Simulation summary

1. monoclinic HfO2 (P2_1/c, no. 14), defect pair of a N-on-O substitution and an In-on-Hf substitution, charge -1, spin 1/2, on the O site with 3 Hf at a mean 2.08 Å, about C1 symmetry, nucleus: Hf with 6 O at 2.04 to 2.25 Å and 1 N at 2.16 Å, 2.16 Å from the atom with the most spin: r2SCAN on HSE06 geometries (remark: this charge is never the stable one) net spin on the atom (in its Voronoi cell) -0.007 electrons
2. ZrHfO4 (Pc, no. 7), defect pair of a W-on-Hf substitution and a La-on-Hf substitution, polar orthorhombic phase, Hf and Zr in alternate (001) planes, charge -2, spin 3/2, about C1 symmetry, nucleus: La with 8 O at 2.23 to 3.00 Å, part of the defect, 3.44 Å from the atom with the most spin: DFT-HSE06 net spin on the atom (in its Voronoi cell) 0.006 electrons, net d spin on the atom (in its PAW sphere) 0.002 electrons, net f spin on the atom (in its PAW sphere) 0.002 electrons